Computed values

With DFT-r2SCAN, we obtain for polar orthorhombic (Pca21) Hf0.5Zr0.5O2 with Be on 3.12% of the cation sites and compensating vacancies on 1.56% of the O sites ((111) film at +2% biaxial strain, one quasi-random Zr16Hf15BeO63 cell, lowest unconstrained path found for polarization reversal in 32 formula units) (remark: not checked against measurements; the saddle is unconfirmed) a ferroelectric switching barrier of 19.7 meV per formula unit.

With r²SCAN+rVV10, we obtain for Pca2₁ HfO2 with Ba on 6.25% and W on 6.25% of the cation sites (zero stress, single Hf28Ba2W2O64 SQS cell, homogeneous polarization switching with polar and spacer layers interchanged) (remark: not checked against measurements; another path to the same state is lower) a ferroelectric switching barrier of 40.4 meV per formula unit.